r²SCAN on r²SCAN+rVV10 geometries gives a C atom (bonded to 3 F and C; C-F 1.33 to 1.34 Å, C-C 1.55 Å) of intact adsorbed hexafluoroacetylacetone (enol) on clean a-InGaZnO4 slab (adsorbed at an areal density of 0.86/nm²) (remark: one small patch, and a learned potential made the glass; at best metastable, as a reacted form is lower; a bond of the surface opens) a Q_Bader of C (ground state) of 1.89 e, a Bader charge on C in the core-hole state, including the charge of the hole of 0.93 e and a Bader electron gain ΔN of the adsorbate in response to core ionization (overestimates the transferred charge) of 0.19.